{"compound": "cubic gallium monoarsenide", "space_group": "F4̄3m, no. 216", "system": "substitutional Sb on the As site at the As-core 30° Shockley partial, Burgers vector 1/6⟨112⟩, line along ⟨110⟩, glide plane (111), core structure: glide set, with its core atoms paired along the line, one defect per 16.0 Å of line", "method": "HSE06 on r2SCAN geometries", "remark": "the same calculation in r2SCAN missed its lab check in Si", "Eb to the dislocation (Eb > 0 attractive), EF − E_VBM = 0.12 eV [eV]": 0.24, "Eb to the dislocation (Eb > 0 attractive), EF − E_VBM = 0.93 eV [eV]": 0.24}
{"compound": "cubic germanium", "space_group": "Fd3̄m, no. 227", "system": "Ge_i at the core of the undissociated screw dislocation, Burgers vector 1/2⟨110⟩, line along ⟨110⟩, core structure: glide set, reconstructed with a double period, one defect per 16.1 Å of line", "method": "HSE06 on r2SCAN geometries", "remark": "the same calculation in r2SCAN missed its lab check in Si; an electronic state is unsure; the clean core has a lower form", "dislocation binding energy of the defect with charge 0, positive if attractive [eV]": 2.49}
{"compound": "cubic gallium(III) antimonide", "space_group": "F4̄3m, no. 216", "system": "F_i at the 30° Ga-core Shockley partial, Burgers vector 1/6⟨112⟩, line along ⟨110⟩, glide plane (111), core structure: glide set, with its core atoms paired along the line, one defect per 17.3 Å of line", "method": "HSE06 on r2SCAN geometries", "remark": "the same calculation in r2SCAN missed its lab check in Si; includes the potential of a charged line, which depends on the cell; an electronic state is unsure", "defect–dislocation interaction energy at EF = Eg/2 above the VBM, attraction counted as positive, charge +1 at the core and -1 in bulk [eV]": 1.38}
{"compound": "hexagonal aluminium nitride", "space_group": "P6₃mc, no. 186", "system": "interstitial Ni at the threading screw (c-type) dislocation, screw dislocation, b = [0001], line parallel to b, lowest-energy core configuration found, 1 defect per 10.0 Å of dislocation length", "method": "HSE06 on r2SCAN geometries", "remark": "the same calculation in r2SCAN missed its lab check in Si", "defect–dislocation interaction energy at EF = Eg/2 above the VBM, attraction counted as positive, charge 0 at the core and +1 in bulk [eV]": 5.51, "dislocation binding energy of the defect with charge +1, positive if attractive [eV]": 5.08, "dislocation binding energy of the defect with charge 0, positive if attractive [eV]": 5.73, "dislocation binding energy of the defect with charge -2, positive if attractive [eV]": 9.31}
{"compound": "hexagonal gallium mononitride", "space_group": "P6₃mc, no. 186", "system": "lithium on the gallium sublattice at a threading edge dislocation with b = 1/3⟨11-20⟩, Burgers vector 1/3⟨11-20⟩, line along [0001], glide plane (1-100), core structure: 8 ring, one defect per 10.4 Å of line", "method": "r2SCAN meta-GGA", "remark": "this method missed its lab check in Si; the clean core has a lower form, which was corrected for", "dislocation binding energy of the defect with charge -2, positive if attractive [eV]": 1.49, "dislocation binding energy of the defect with charge 0, positive if attractive [eV]": 2.47, "dislocation binding energy of the defect with charge -1, positive if attractive [eV]": 1.90}
{"compound": "hexagonal zirconium", "space_group": "P6₃/mmc, no. 194", "system": "Al_Zr at an edge ⟨a⟩ dislocation with a prismatic glide plane, Burgers vector b = 1/3⟨11-20⟩, dislocation line ∥ [0001], glide plane (11̄00), defect spacing along the line 10.2 Å", "method": "RPBE on PBEsol geometries", "remark": "the same calculation in r2SCAN missed its lab check in other metals", "defect–dislocation binding energy, positive for attraction [eV]": 0.40}
{"compound": "cubic columbium", "space_group": "Im3̄m, no. 229", "system": "Sb_Nb at the 1/2⟨111⟩ screw dislocation, b = 1/2⟨111⟩, ξ ∥ ⟨111⟩, defect repeated periodically every 8.5 Å along the line", "method": "r2SCAN on PBEsol geometries", "remark": "this method missed its lab check in other metals; only the best place tried, as it's hardly bound or is repelled", "defect–dislocation binding energy, positive for attraction [eV]": -0.01}
{"compound": "hexagonal carborundum", "space_group": "P6₃mc, no. 186", "system": "phosphorus on the silicon sublattice at the Si core of a vacancy-type Frank partial, 4H, 1/4[0001] Burgers vector, ⟨11-20⟩ line, (0001) fault, lowest core configuration found, one defect per 12.3 Å of dislocation line", "method": "r2SCAN meta-GGA", "remark": "this method missed its lab check in Si", "dislocation binding energy of the defect with charge +1, positive if attractive [eV]": 0.77}
{"compound": "cubic aluminium arsenide", "space_group": "F4̄3m, no. 216", "system": "Cu_Al at the As core of the 90° Shockley partial dislocation, Burgers vector 1/6⟨112⟩, line along ⟨110⟩, glide plane (111), core structure: glide set, with the double-period reconstruction, one defect per 16.1 Å of line", "method": "r2SCAN meta-GGA", "remark": "this method missed its lab check in Si; includes the potential of a charged line, which depends on the cell", "Eb to the dislocation (Eb > 0 attractive), EF − E_VBM = 0.78 eV [eV]": 1.23, "Eb to the dislocation (Eb > 0 attractive), EF − E_VBM = 1.18 eV [eV]": 1.40}
{"compound": "cubic indium monophosphide", "space_group": "F4̄3m, no. 216", "system": "Se_P at the In core of the 30° Shockley partial dislocation, Burgers vector 1/6⟨112⟩, line along ⟨110⟩, glide plane (111), core structure: glide set, with its core atoms paired along the line, one defect per 16.7 Å of line", "method": "dielectric-dependent r2SCAN hybrid on r2SCAN geometries", "remark": "the same calculation in r2SCAN missed its lab check in Si; includes the potential of a charged line, which depends on the cell", "dislocation binding energy of the defect with charge +1, positive if attractive [eV]": 0.30}
{"compound": "Si", "space_group": "Fd-3m", "system": "interstitial Na at the 90° Shockley partial, Burgers vector 1/6⟨112⟩, line along ⟨110⟩, glide plane (111), core structure: glide set, with the double-period reconstruction, one defect per 15.4 Å of line", "method": "HSE06 on r2SCAN geometries", "remark": "the same calculation in r2SCAN missed its lab check", "Eb to the dislocation (Eb > 0 attractive), EF − E_VBM = 0.09 eV [eV]": 1.31, "Eb to the dislocation (Eb > 0 attractive), EF − E_VBM = 0.97 eV [eV]": 1.31}
{"compound": "cubic carbon", "space_group": "Fd3̄m, no. 227", "system": "Co replacing C at the 90° Lomer dislocation, Burgers vector 1/2⟨110⟩, line along ⟨110⟩, glide plane (001), core structure: 5/7 ring, one defect per 10.1 Å of line", "method": "r2SCAN meta-GGA", "remark": "this method missed its lab check in Si; the crystal between the cell's cores is strongly sheared", "Eb to the dislocation (Eb > 0 attractive), EF − E_VBM = 0.05 eV [eV]": 3.45, "Eb to the dislocation (Eb > 0 attractive), EF − E_VBM = 3.5 eV [eV]": 5.79}
{"compound": "Mo", "space_group": "Im-3m", "system": "Sn on Mo's site at the ⟨100⟩ edge dislocation, Burgers vector ⟨100⟩, line along ⟨011⟩, glide plane (011), one defect per 8.9 Å of line", "method": "GGA-PBEsol", "remark": "the same calculation in r2SCAN missed its lab check in other metals", "defect–dislocation binding energy, positive for attraction [eV]": 1.44}
{"compound": "cubic gold", "space_group": "Fm3̄m, no. 225", "system": "Si_Au at the 60° 1/2⟨110⟩ dislocation, b = 1/2⟨110⟩, line direction ⟨110⟩, slip plane (111), defect spacing of 8.7 Å along the line", "method": "GGA-PBEsol", "remark": "the same calculation in r2SCAN missed its lab check in other metals", "defect–dislocation binding energy, positive for attraction [eV]": 0.31}
{"compound": "cubic cadmium(II) telluride", "space_group": "F4̄3m, no. 216", "system": "Cu_i at the 30° Cd-core Shockley partial, Burgers vector 1/6⟨112⟩, line along ⟨110⟩, glide plane (111), core structure: glide set, unreconstructed, one defect per 18.5 Å of line", "method": "dielectric-dependent r2SCAN hybrid on r2SCAN geometries", "remark": "the same calculation in r2SCAN missed its lab check in Si; includes the potential of a charged line, which depends on the cell", "dislocation binding energy of the defect with charge +1, positive if attractive [eV]": 0.08}
{"compound": "cubic elemental tantalum", "space_group": "Im3̄m, no. 229", "system": "boron interstitial at a 71° mixed dislocation with Burgers vector b = 1/2⟨111⟩, b = 1/2⟨111⟩, line direction ⟨111⟩, slip plane (110), defect spacing of 8.5 Å along the line", "method": "r2SCAN on PBEsol geometries", "remark": "this method missed its lab check", "defect–dislocation binding energy, positive for attraction [eV]": 0.98}